Q: What does rVV10 give for Sn₄ZrS₄Se₆ (P3m1)?
A: The theoretical widest gap near the Fermi level is 0.415 eV and the theoretical gap between filled and empty levels is 0.415 eV.

Q: What does vdW-DF2 give for the Cd_Bi defect in ZrPd₆Bi intermetallic (P4/mmm) (substituted fraction x = 1/4)?
A: The density of states within about 0.4 eV of the Fermi level is 0.327 states/eV per atom.

Q: What does HISS give for the (10-10) surface of InAl2P2As (P63mc) (10.4 Å film)?
A: The ionization energy is 5.5 eV.

Q: What does rVV10 give for ordered AmAs₀.₅P₀.₅ (P4/mmm)?
A: The theoretical band gap is 0.0 eV.